Task: estimate the r²SCAN+SOC result for the (100) facet of Zn$_3$Se$_2$Te (I$\bar{4}$m2, No. 119) (t$_{film}$ = 4.1 Å).
Answer: ionization potential (IP) 5.63 eV

Task: estimate the r²SCAN-L result for the (010) facet of Ga$_2$NP (Cm, No. 8) (t$_{film}$ = 8.8 Å).
Answer: ionization potential (IP) 4.99 eV

Task: estimate the HSE03 result for the (010) surface of Ba2GeO2Te2 (P21/m) (15.9 Å film).
Answer: ionization potential (IP) 5.12 eV

Q: What does DFT (PBEsol) give for the (11-20) surface of BaSn2Te3 (P-3m1) (9.2 Å film)?
A: The ionization potential (IP) is 4.07 eV.

Q: What does DFT-LDA give for the (010) facet of CsHSe (P2$_1$/m, No. 11) (t$_{film}$ = 11.1 Å)?
A: The ionization potential (IP) is 4.38 eV.

Q: What does DFT (PBEsol) give for the (11$\bar{2}$0) facet of Hg$_3$S$_2$Se (P3m1, No. 156) (t$_{film}$ = 4.2 Å)?
A: The ionization potential (IP) is 5.44 eV.

Task: estimate the HSE06+D3 result for a freestanding sheet of monoclinic HfZrTiS6 (No. 8) (number of layers: 2).
Answer: ionization potential (IP) 6.77 eV

Task: estimate the PBEsol+D3(BJ) result for the (100) facet of KNa$_2$P (Pmmn, No. 59) (t$_{film}$ = 14.7 Å).
Answer: ionization potential (IP) 2.69 eV

Task: estimate the hybrid DFT (HSE06) result for a neutral Mn vacancy in a sheet of Mg2MnI6 (36-atom cell).
Answer: ionization potential (IP) 6.81 eV

Task: estimate the DFT (r2SCAN) result for a thin (100)-oriented layer of Y$_2$Ge$_3$N$_4$O$_3$ (film thickness ~8 Å, plane indexed on the ordered lattice, Sb replacing the outermost N atoms).
Answer: ionization potential (IP) 4.17 eV

Q: What does hybrid DFT (HSE06) give for the (010) surface of In3Al2P5 (Cm) (8.1 Å film)?
A: The ionization potential (IP) is 5.93 eV.

Q: What does HLE17 give for the (11$\bar{2}$0) facet of CsBiSTe (R3m, No. 160) (t$_{film}$ = 10.9 Å)?
A: The ionization potential (IP) is 4.78 eV.

Q: What does DFT (r2SCAN) give for the (10$\bar{1}$0) facet of Sr$_2$CdO$_3$ (P$\bar{3}$m1, No. 164) (t$_{film}$ = 12.3 Å)?
A: The ionization potential (IP) is 4.01 eV.

Task: estimate the DFT (r2SCAN) result for the (100) facet of Rb$_2$PdH$_4$ (P4$_2$/mnm, No. 136) (t$_{film}$ = 11.6 Å).
Answer: ionization potential (IP) 4.51 eV

Task: estimate the hybrid DFT (HSE06) result for the (100) facet of ordered In$_{0.4}$Ga$_{0.4}$Al$_{0.2}$As (I$\bar{4}$m2, No. 119) (t$_{film}$ = 8.2 Å).
Answer: ionization potential (IP) 5.37 eV

Q: What does DFT-LDA give for the (100) surface of NaAsS2 (C2/c) (13.2 Å film)?
A: The ionization potential (IP) is 5.27 eV.